When IrRh2Fe3Co2 (Fmmm) is calculated with PBEsol, the DOS near E_F (about ±0.2 eV) is 1.347 states/eV per atom, the spin polarisation in the vicinity of the Fermi level is 7.74 % and the largest atomic spin magnetic moment is 2.669 μ_B.
We ran PBEsol on Ni3Au2Ga2 (C2/m, monoclinic) (on the lattice of Pd3Au2Ga2) and found that its DOS near E_F (about ±0.2 eV) is 0.634 states/eV per atom, its modulus of rigidity (Hill average) is 12.51 GPa, its aggregate Young's modulus Y (VRH) is 35.53 GPa, its ν_H is 0.420, its polycrystalline longitudinal sound velocity is 2.904 km s⁻¹ and its aggregate shear-wave velocity V_S is 1.078 km s⁻¹.